First-principles data

Task: estimate the PBEsol result for Au replacing Mo at a ⟨100⟩ dislocation of edge character in cubic Mo (Im-3m, #229) (⟨100⟩(011) slip system, dislocation line along ⟨011⟩, one defect every 8.9 Å along the dislocation).
Answer: shortest interatomic distance to Au in the bulk crystal 2.78 Å and net charge on the gold atom from Löwdin population analysis, in the bulk 0.58 e